Computed values

r2SCAN meta-GGA gives the 119Sn Mössbauer spectrum of Sn₃InAu₄ (P2/c, No. 13) an average isomer shift relative to CaSnO₃ or SnO₂ of 2.41 mm/s.
r²SCAN+rVV10 predicts that the 119Sn Mössbauer spectrum of Sn₂SrS₄ (Pnma, No. 62) has an average isomer shift relative to CaSnO₃ or SnO₂ of 2.69 mm/s.
r2SCAN meta-GGA predicts that the 119Sn Mössbauer spectrum of LaNiIrSn2 (P4/nmm) has an average isomer shift relative to CaSnO₃ or SnO₂ of 1.63 mm/s.
r2SCAN meta-GGA gives the 119Sn Mössbauer spectrum of Sn₆Ti₅Sc₅ (Amm2, No. 38) an average isomer shift relative to CaSnO₃ or SnO₂ of 1.72 mm/s.
r2SCAN meta-GGA gives the 119Sn Mössbauer spectrum of La2Ni3Sn5 (Ibam) an average isomer shift relative to CaSnO₃ or SnO₂ of 1.87 mm/s.
r2SCAN meta-GGA gives the 119Sn Mössbauer spectrum of Sn₄Cu₈Eu₃ (P6₃mc, No. 186) an average isomer shift relative to CaSnO₃ or SnO₂ of 1.67 mm/s.
r2SCAN meta-GGA predicts that the 119Sn Mössbauer spectrum of Sn₅InMg₄ (P4/mmm, No. 123) has an average isomer shift relative to CaSnO₃ or SnO₂ of 2.54 mm/s.
r2SCAN meta-GGA gives the 119Sn Mössbauer spectrum of Sn₃Pt₂Sr₃ (C2/m, No. 12) an average isomer shift relative to CaSnO₃ or SnO₂ of 2.05 mm/s.
r2SCAN meta-GGA gives the 119Sn Mössbauer spectrum of Sn₂Ni₂ZrSc (R3m, No. 160) an average isomer shift relative to CaSnO₃ or SnO₂ of 1.58 mm/s.
r2SCAN meta-GGA predicts that the 119Sn Mössbauer spectrum of Sn₄AuPd₃Sr₂ (P4̄m2, No. 115) has an average isomer shift relative to CaSnO₃ or SnO₂ of 1.87 mm/s.
r2SCAN meta-GGA predicts that the 119Sn Mössbauer spectrum of Sn₂Zn₃Sr (C2/m, No. 12) has an average isomer shift relative to CaSnO₃ or SnO₂ of 1.88 mm/s.
r²SCAN+rVV10 gives the 119Sn Mössbauer spectrum of tin(II) sulfide (P1̄, No. 2) an average isomer shift relative to CaSnO₃ or SnO₂ of 3.33 mm/s.
r2SCAN meta-GGA predicts that the 119Sn Mössbauer spectrum of NbSn₆OF₁₅ (Cc, No. 9) has an average isomer shift relative to CaSnO₃ or SnO₂ of 3.61 mm/s.
r²SCAN+rVV10 predicts that the 119Sn Mössbauer spectrum of Sn₃In₂Br₈ (C2/m, No. 12) has an average isomer shift relative to CaSnO₃ or SnO₂ of 4.04 mm/s.
r²SCAN+rVV10 gives the 119Sn Mössbauer spectrum of Sn3(P2O7)2 (P-1) an average isomer shift relative to CaSnO₃ or SnO₂ of 2.25 mm/s.
r2SCAN meta-GGA gives the 119Sn Mössbauer spectrum of Sn₄Al₂La₃ (C2/m, No. 12) an average isomer shift relative to CaSnO₃ or SnO₂ of 1.93 mm/s.
r2SCAN meta-GGA gives the 119Sn Mössbauer spectrum of Sn₉La₂Ca (P4/mmm, No. 123) an average isomer shift relative to CaSnO₃ or SnO₂ of 2.51 mm/s.
r2SCAN meta-GGA gives the 119Sn Mössbauer spectrum of Ba2Mg5Sn3 (Ibam) an average isomer shift relative to CaSnO₃ or SnO₂ of 1.94 mm/s.
r²SCAN+rVV10 predicts that the 119Sn Mössbauer spectrum of Bi₂Sn₄Sb (R3̄m, No. 166) has an average isomer shift relative to CaSnO₃ or SnO₂ of 2.67 mm/s.
r2SCAN meta-GGA gives the 119Sn Mössbauer spectrum of ScNb3Sn2C2 (P3m1) an average isomer shift relative to CaSnO₃ or SnO₂ of 2.02 mm/s.
r2SCAN meta-GGA predicts that the 119Sn Mössbauer spectrum of Sn₃GaIn₃ (P1̄, No. 2) has an average isomer shift relative to CaSnO₃ or SnO₂ of 2.47 mm/s.
r2SCAN meta-GGA predicts that the 119Sn Mössbauer spectrum of Sn₃Rh₄Sr₂ (Cmce, No. 64) has an average isomer shift relative to CaSnO₃ or SnO₂ of 1.67 mm/s.
r2SCAN meta-GGA predicts that the 119Sn Mössbauer spectrum of La2NiRh3Sn4 (P-4m2) has an average isomer shift relative to CaSnO₃ or SnO₂ of 1.67 mm/s.
r2SCAN meta-GGA predicts that the 119Sn Mössbauer spectrum of MgSn (Pmmn) has an average isomer shift relative to CaSnO₃ or SnO₂ of 2.40 mm/s.
r2SCAN meta-GGA predicts that the 119Sn Mössbauer spectrum of Sn₁₃Co₄Ca₇ (P4/m, No. 83) has an average isomer shift relative to CaSnO₃ or SnO₂ of 2.04 mm/s.
r2SCAN meta-GGA gives the 119Sn Mössbauer spectrum of SrAg5Sn7 (Imm2) an average isomer shift relative to CaSnO₃ or SnO₂ of 2.58 mm/s.
r2SCAN meta-GGA predicts that the 119Sn Mössbauer spectrum of SrRh6Sn6 (Immm) has an average isomer shift relative to CaSnO₃ or SnO₂ of 1.77 mm/s.
r2SCAN meta-GGA predicts that the 119Sn Mössbauer spectrum of Li4Fe3Cr3Sn2O16 (P1) has an average isomer shift relative to CaSnO₃ or SnO₂ of 0.23 mm/s.
r2SCAN meta-GGA gives the 119Sn Mössbauer spectrum of Sn₃Pd₂Ba (C2/m, No. 12) an average isomer shift relative to CaSnO₃ or SnO₂ of 2.09 mm/s.
r2SCAN meta-GGA gives the 119Sn Mössbauer spectrum of Sn₃GaBa₄ (Pmm2, No. 25) an average isomer shift relative to CaSnO₃ or SnO₂ of 2.00 mm/s.
r2SCAN meta-GGA gives the 119Sn Mössbauer spectrum of Sn₄AgPd₃Ca₂ (P4̄m2, No. 115) an average isomer shift relative to CaSnO₃ or SnO₂ of 1.83 mm/s.
r2SCAN meta-GGA predicts that the 119Sn Mössbauer spectrum of Sn₅Pd₃Y₂ (Cmc2₁, No. 36) has an average isomer shift relative to CaSnO₃ or SnO₂ of 1.97 mm/s.